DFT results

Within DFT-PBEsol, AuPd5As (P4/mmm) is found to have a density of electronic states g(E) within roughly 0.2 eV on either side of the Fermi level of 0.474 states/eV per atom, a VRH shear modulus G of 55.12 GPa, an aggregate Young's modulus Y (VRH) of 150.2 GPa, an elastic modulus C11 of 233.7 GPa, an elastic modulus C12 of 159.7 GPa and an elastic modulus C13 of 151.0 GPa.